Calculated properties

Task: estimate the LDA result for FeCa$_{2}$O$_{3}$Br (No. 129) (remark: not the ground state; doubtful: differences from other cells or methods may come from unequal k-meshes, smearings or other settings).
Answer: spin polarization near the Fermi level -72.68 %

Q: What does sX-LDA give for selenium at the sulfur position (Se$_{\mathrm{S}}$) (site 2 of 6) in HgCd$_{2}$S$_{3}$ (No. 8) (1 in 18)?
A: The calculated largest E$_{g}$ near the Fermi energy is 1.185 eV and the calculated energy separation between the highest filled and lowest empty states is 1.185 eV.

Task: estimate the r2SCAN+D3(BJ) result for a nanosheet of LuH$_{2}$Br (No. 166) (1 layer).
Answer: energy of cleavage 0.27 J/m2

Q: What does HISS+SOC give for the SrPo(001) surface (No. 225) (10.1 Å film) (remark: doubtful: it includes the strain energy of another functional's geometry)?
A: The surface formation energy is 0.28 J/m2.

Q: What does HSEsol give for rhombohedral Ni3Se2 (R32)?
A: The D(E) averaged from about 0.2 eV below to about 0.2 eV above E$_{F}$ is 0.328 states/eV per atom.

Q: What does N12 give for Pt$_{7}$SbS$_{8}$ (No. 5) (close pair) (remark: doubtful: it includes the strain energy of another functional's geometry)?
A: The pair interaction energy E$_{int}$ (negative values indicate attraction) is -0.946 eV.

Q: What does r2SCAN+rVV10 give for the Al$_{3}$CuNb$_{2}$(10$\bar{1}$0) surface (No. 194) (8.8 Å film)?
A: The work function φ is 4.28 eV.

Q: What does optB88-vdW give for Hf4S3Se4Te (P3m1) (remark: doubtful: it includes the strain energy of another functional's geometry)?
A: The ΔE$_{f}$ is -1.46 eV atom⁻¹.